First-principles data

Calculations on TiBr4 adsorbed on Al-terminated Al3Ti(110) precovered with 5.7 C2H5 per nm² (1.4 nm² cell) with optB88-vdW//rev-vdW-DF2 (remark: the same calculation in rev-vdW-DF2 missed its lab check on clean surfaces) yield an energy of adsorption (negative = exothermic) of -0.55 eV.
Calculations on S on N's site next to Zr on Al's site in wurtzite AlN (space group P63mc) (charge -1, spin 1/2, about C1 symmetry, nucleus: Al with 4 N at 1.86 to 1.96 Å, 2.68 Å from the atom with the most spin) with HSE06 (remark: the ground state is unsure) yield a quadrupole coupling constant CQ(²⁷Al) of -2.60 MHz, a ηQ of 0.61, an integrated spin magnetization in the atom's Voronoi volume of 0.041 electrons, a local s-channel spin population (PAW-sphere projection) of -0.001 electrons, an integrated p spin density inside the atomic PAW sphere of 0.004 electrons and an atomic d spin population ρd (PAW sphere) of 0.010 electrons.
With DD-PBE0 on HSE06 geometries, we obtain for Au on Si's site next to interstitial Li in diamond cubic Si (space group Fd-3m) (charge 0, spin 1, about C3v symmetry, nucleus: Si with 3 Si at 2.35 to 2.36 Å, 1 Au at 2.45 Å and 1 Li at 2.70 Å, 2.45 Å from the atom with the most spin, mean of 3 alike) (remark: the ground state is unsure) an integrated spin magnetization in the atom's Voronoi volume of 0.223 electrons.
With r2SCAN ΔSCF on r2SCAN+rVV10 geometries, we obtain for an O atom (in C5H10O2; bonded to H and C; donating an H bond to O) of reacted tBuCOOH (turned into C6H13O2 (with CH3 from the slab, on Si)) on amorphous SiO2 (OSiMe3: 2.1 nm⁻², OH: 2.1 nm⁻²) (coverage 0.69 per nm²) (remark: not checked against measurements; one small patch, and a learned potential made the glass; the surface is metastable, as it has a lower form; other products may be lower) a core-level O 1s binding-energy shift (relative to O bonded to H and C in gaseous tBuCOOH) of -2.72 eV, an initial-state part of the O 1s shift (relative to O bonded to H and C in gaseous tBuCOOH) of -1.63 eV and a final-state (screening) part of the O 1s shift (relative to O bonded to H and C in gaseous tBuCOOH) of -1.09 eV.
With HSE06, we obtain for a pair made of Mg on the Al site and an interstitial H atom in theta-Al2O3 (charge -1, spin 1/2, on the Al site with 6 O at a mean 1.93 Å, about C1 symmetry, nucleus: O with 3 Al at 1.76 to 1.82 Å, 2.52 Å from the atom with the most spin) (remark: this charge is never the stable one) a ¹⁷O Fermi contact term of -39.0 MHz, a uniaxial hyperfine constant b of the oxygen-17 nucleus (A∥ = a + 2b) of -6.82 MHz, a ¹⁷O quadrupolar coupling constant CQ of 3.52 MHz, a ηQ of 0.30, an integrated spin magnetization in the atom's Voronoi volume of 0.042 electrons and a local s-channel spin population (PAW-sphere projection) of 0.004 electrons.
With r2SCAN+rVV10, we obtain for a free-standing rhombohedral (R3) HfO2(111) slab with 5 cation layers (indexed on a 5.1 × 5.1 × 5.1 Å cell, with 1 HF taken up on each face per 44 Å² cell, faces named by its polarization as cut) (remark: not checked against measurements; the film left that phase as it relaxed, and what it became depends on the search) an interlayer relaxation between cation layers 1 and 2 relative to the bulk (numbered from the positive polar surface) of -2.2 %, an interlayer relaxation between cation layers 2 and 3 relative to the bulk (numbered from the positive polar surface) of -1.6 %, an interlayer relaxation between cation layers 3 and 4 relative to the bulk (numbered from the positive polar surface) of -1.6 % and an interlayer relaxation between cation layers 4 and 5 relative to the bulk (numbered from the positive polar surface) of -2.2 %.
With r2SCAN, we obtain for vacancy-mediated Cu diffusion in orthorhombic TiSi (space group Pnma) (on Si's site, paired with a vacancy of Si, axes b < c < a) (remark: this method missed its lab check; an upper bound) a diffusion activation energy at constant vacancy concentration of 3.00 eV.
Calculations on an O atom (bonded to 2 In and 1 Ga; 3.45 Å from the defect) at an O vacancy holding one H (charge +1; as H on metal; the missing O was bonded to 2 In and 2 Ga; nearest metals Ga at 1.9 Å, Ga at 2.4 Å, In at 2.4 Å, In at 2.8 Å and In at 3.4 Å) in amorphous 2:3:1 indium-gallium-zinc oxide with HSE06 on r2SCAN geometries (remark: such values missed their lab check; a learned potential made the glass) yield an electric quadrupole coupling constant C_Q of the O-17 nucleus of 4.83 MHz.